the gas-phase reaction SeH(vinyl) → Se + C2H4 was studied in PBE0-D3(BJ), where its magnitude of the imaginary frequency at the transition state equals 833 1/cm, its interatomic distance between selenium and hydrogen in the transition state, for the bond that breaks equals 1.932 Å, its interatomic distance between selenium and carbon in the transition state, for the bond that breaks equals 1.956 Å and its transition-state C-H bond length (bond being formed) equals 1.161 Å. Within PBE0-D3(BJ), the gas-phase reaction Al(CH3CH(CH2)CH3)F2 → Al(CH3)F2 + CH3CHCH2 is found to have an absolute value of the TS imaginary frequency of 474 1/cm, a carbon–carbon distance in the transition structure (bond being broken) of 2.18 Å, an Al-C separation at the saddle point for the dissociating bond of 1.999 Å and a forming Al-C bond distance at the TS of 2.064 Å. Within PBE0-D3(BJ), the gas-phase reaction AlH2(CH3CH(CH3)O) → AlH3 + CH3C(CH3)O is found to have an absolute value of the TS imaginary frequency of 265 1/cm, a C-H separation at the saddle point for the dissociating bond of 2.132 Å, an Al-O separation at the saddle point for the dissociating bond of 1.935 Å and a forming Al-H bond distance at the TS of 1.648 Å. the gas-phase reaction Se(NHMe)2 → SeH(NHMe) + HN=CH2 was studied in PBE0-D3(BJ), where its magnitude of the imaginary frequency at the transition state equals 681 1/cm, its interatomic distance between carbon and hydrogen in the transition state, for the bond that breaks equals 1.352 Å, its interatomic distance between selenium and nitrogen in the transition state, for the bond that breaks equals 2.442 Å and its transition-state Se-H bond length (bond being formed) equals 1.764 Å. the gas-phase reaction Al(CH3CH(CH3)O)(C2H5)2 → AlH(CH3CH(CH3)O)(C2H5) + C2H4 was studied in PBE0-D3(BJ), where its absolute value of the TS imaginary frequency equals 644 1/cm, its C-H separation at the saddle point for the dissociating bond equals 1.741 Å, its Al-C separation at the saddle point for the dissociating bond equals 2.142 Å and its forming Al-H bond distance at the TS equals 1.676 Å. the gas-phase reaction CrCp2 + NH3 → CrCp(NH2) + CpH was studied in PBE0-D3(BJ) (remark: a ground state's spin is unsure), where its magnitude of the imaginary frequency at the transition state equals 1108 1/cm, its interatomic distance between nitrogen and hydrogen in the transition state, for the bond that breaks equals 1.463 Å, its interatomic distance between chromium and carbon in the transition state, for the bond that breaks equals 2.910 Å, its transition-state C-H bond length (bond being formed) equals 1.269 Å and its transition-state Cr-N bond length (bond being formed) equals 1.989 Å. the gas-phase reaction SiMe3(NC4H8) + HF → SiMe2F(NC4H8) + CH4 (NC4H8: pyrrolidino) was studied in PBE0-D3(BJ), where its magnitude of the imaginary frequency at the transition state equals 815 1/cm, its interatomic distance between fluorine and hydrogen in the transition state, for the bond that breaks equals 1.233 Å, its interatomic distance between silicon and carbon in the transition state, for the bond that breaks equals 2.192 Å, its transition-state C-H bond length (bond being formed) equals 1.291 Å and its transition-state Si-F bond length (bond being formed) equals 2.102 Å. the gas-phase reaction Y(NEtMe)3 → YH(NEtMe)2 + MeN=CHMe was studied in PBE0-D3(BJ), where its magnitude of the imaginary frequency at the transition state equals 276 1/cm, its interatomic distance between carbon and hydrogen in the transition state, for the bond that breaks equals 2.090 Å, its interatomic distance between yttrium and nitrogen in the transition state, for the bond that breaks equals 2.375 Å and its transition-state Y-H bond length (bond being formed) equals 2.089 Å. the gas-phase reaction InBr3 + H2S → InBr2(SH) + HBr was studied in PBE0-D3(BJ), where its magnitude of the imaginary frequency at the transition state equals 82 1/cm, its interatomic distance between sulfur and hydrogen in the transition state, for the bond that breaks equals 2.017 Å, its interatomic distance between indium and bromine in the transition state, for the bond that breaks equals 2.882 Å, its transition-state Br-H bond length (bond being formed) equals 1.521 Å and its transition-state In-S bond length (bond being formed) equals 2.451 Å. the gas-phase reaction Al(CH3CH(CH2)CH3)2(hfac) → AlH(CH3CH(CH2)CH3)(hfac) + CH3C(CH2)CH3 (hfac: hexafluoroacetylacetonate) was studied in PBE0-D3(BJ), where its absolute value of the TS imaginary frequency equals 597 1/cm, its C-H separation at the saddle point for the dissociating bond equals 1.625 Å, its Al-C separation at the saddle point for the dissociating bond equals 2.163 Å and its forming Al-H bond distance at the TS equals 1.678 Å. Within PBE0-D3(BJ), the gas-phase reaction In(nPr)3 → InH(nPr)2 + propene is found to have a magnitude of the imaginary frequency at the transition state of 835 1/cm, an interatomic distance between carbon and hydrogen in the transition state, for the bond that breaks of 1.686 Å, an interatomic distance between indium and carbon in the transition state, for the bond that breaks of 2.383 Å and a transition-state In-H bond length (bond being formed) of 1.876 Å. Within PBE0-D3(BJ), the gas-phase reaction SiMe3(NHSiMe3) + NH3 → SiMe2(NH2)(NHSiMe3) + CH4 is found to have a magnitude of the imaginary frequency at the transition state of 752 1/cm, an interatomic distance between nitrogen and hydrogen in the transition state, for the bond that breaks of 1.115 Å, an interatomic distance between silicon and carbon in the transition state, for the bond that breaks of 2.476 Å, a transition-state C-H bond length (bond being formed) of 1.647 Å and a transition-state Si-N bond length (bond being formed) of 1.900 Å.